First-principles data

Task: estimate the r2SCAN+U result for FeAs2O6 in P-31m.
Answer: cell volume per atom 10.2 Å^3/atom

Q: What does DFT (r2SCAN) give for Hf2ReMn3 in P63/mmc?
A: The cell volume per atom is 15.7 Å^3/atom.

Q: What does r2SCAN+rVV10 give for CdAlSbSe in Pmn21?
A: The cell volume per atom is 28.5 Å^3/atom.

Task: estimate the DFT (r2SCAN) result for monoclinic Co2Ir in Cm.
Answer: cell volume per atom 12.2 Å^3/atom